DFT results

DFT-PBE run on GaAlNAs [R3m], Al_{Ga}^0 defect, 28-atom cell, μ_i = μ_i(pure element) finished: energy of formation = -0.73 eV
DFT (LDA) run on GaAl2PAs2 [Cm], neutral P-on-Ga antisite, 36-atom cell, from the pure elements (remark: doubtful: it includes the strain energy of another functional's geometry) finished: energy of formation = 2.40 eV
DFT-PBEsol run on Cu2InScO4 [P-3m1], In_{Cu}^0 defect, 32-atom cell, μ_i = μ_i(pure element) finished: energy of formation = 0.36 eV
DFT-PBE run on RuWN2 [P3m1], neutral N vacancy (next to 1 Ru and 3 W), 36-atom cell, from the pure elements finished: energy of formation = 0.79 eV
DFT (LDA) run on CuAl6 [C2/m], V_{Al}^0 defect (next to 10 Al and 2 Cu), Cu-rich environment, 28 atoms per supercell (remark: doubtful: it includes the strain energy of another functional's geometry) finished: energy of formation = 0.79 eV
DFT-PBEsol run on Co3PdSi4 [R3], neutral Si vacancy (next to 6 Co, 1 Pd and 6 Si), 32-atom cell, from the pure elements finished: energy of formation = 1.35 eV
DFT-r2SCAN run on ordered RuGe0.75Si0.25 [R3], Ge_{Si}^0 defect, 32-atom cell, μ_i = μ_i(pure element) finished: energy of formation = 0.69 eV
r2SCAN+D4 run on BiSb3S2Te4 [Cm], V_{Sb}^0 defect (site 2 of 3), 30-atom cell, μ_i = μ_i(pure element) (remark: doubtful: it includes the strain energy of another functional's geometry) finished: energy of formation = 1.61 eV